DFT-PBEsol run on GaAlO3, sheet (remark: doubtful) finished: ionization energy = 8.5 eV
RPBE+D3 run on BiAgCl4, sheet finished: ionization energy = 6.1 eV
DFT (LDA) run on GeSb2S2Te2, sheet (remark: doubtful) finished: ionization energy = 5.1 eV
SCAN run on ordered W0.5Mo0.5O3, sheet (remark: doubtful) finished: ionization energy = 9.2 eV
DFT-PBE run on WMo2Re2S10, sheet finished: ionization energy = 4.7 eV
DFT-PBE run on Sn3CaO4, sheet, keeping the PbSn3O4 lattice (remark: doubtful) finished: ionization energy = 5.2 eV
HSE06@PBE run on zinc aluminum selenide, sheet, keeping the ZnAl2S4 lattice finished: ionization energy = 4.7 eV
HSE03 run on VBiTe3, sheet, keeping the BiSbTe3 lattice (remark: doubtful) finished: ionization energy = 5.3 eV
DFT-HSE06 run on platinum diselenide, sheet finished: ionization energy = 6.2 eV
DFT (LDA) run on tin monosulfide, sheet finished: ionization energy = 4.6 eV
DFT-PBEsol run on molybdenum disulfide, sheet, +3% uniaxial strain along the shortest lattice vector, other dimensions fixed finished: ionization energy = 5.8 eV
DFT-PBEsol run on Pt3HfSe8, sheet, +2.4% in-plane biaxial strain finished: ionization energy = 5.5 eV
DFT-PBE run on ordered Hg0.5Zn0.5Cl2, sheet, keeping the HgZnBr4 lattice finished: ionization energy = 7.7 eV
DFT-r2SCAN run on GeSb2SeTe3, sheet, -1.2% in-plane biaxial strain (remark: doubtful) finished: ionization energy = 4.9 eV
LAK run on ordered Sb2Se1.5Te1.5, sheet, +1.5% uniaxial strain along the shortest lattice vector finished: ionization energy = 5.3 eV
HSE06@PBE run on germanium monosulfide, sheet finished: ionization energy = 4.7 eV
DFT-r2SCAN run on H2CdO2, sheet, -2% in-plane biaxial strain finished: ionization energy = 4.6 eV
DFT-PBEsol run on Hf2ZrS4Se2, sheet, +3.2% uniaxial strain along a shortest lattice vector, other dimensions held finished: ionization energy = 6.1 eV
HSE06@PBE run on ordered In0.5Ga0.5S, sheet, keeping the InGaSe2 lattice (remark: doubtful) finished: ionization energy = 6.6 eV
PBE0@PBE run on molybdenum ditelluride, sheet finished: ionization energy = 5.3 eV
DFT-r2SCAN run on gold(I) iodide, sheet (remark: doubtful: it relaxed to a cell whose proportions differ from the given one's by over 8%) finished: ionization energy = 5.2 eV
PBE0@PBE run on ordered W0.5Mo0.5Se2, sheet finished: ionization energy = 5.8 eV
LAK run on PbSnSSe, sheet (remark: doubtful) finished: ionization energy = 3.4 eV
rSCAN run on V2MoO8, sheet, -0.5% uniaxial strain along a shortest lattice vector (remark: doubtful) finished: ionization energy = 8.8 eV
rSCAN run on cadmium iodide, sheet finished: ionization energy = 6.7 eV
DFT-PBEsol run on NbReS2Te2, sheet (remark: doubtful) finished: ionization energy = 4.4 eV
DFT-HSE06 run on ordered WSe1.5S0.5, sheet, +0.5% in-plane biaxial strain (remark: doubtful) finished: ionization energy = 5.8 eV
DFT-HSE06 run on PbO, sheet finished: ionization energy = 5.3 eV
r²SCAN+rVV10 run on WSeTe, sheet, -0.5% in-plane biaxial strain (remark: doubtful) finished: ionization energy = 5.5 eV
DFT (LDA) run on ordered TiS1.5Se0.5, sheet, +2% uniaxial strain along the shortest lattice vector finished: ionization energy = 6.5 eV
DFT-r2SCAN run on Mo2SSe3, sheet (remark: doubtful) finished: ionization energy = 5.5 eV
DFT-r2SCAN run on AgP2BiS6, sheet, on the lattice of AgP2BiSe6 (remark: doubtful: a control may not isolate what it is meant to, or may not be quite as described) finished: ionization energy = 6.8 eV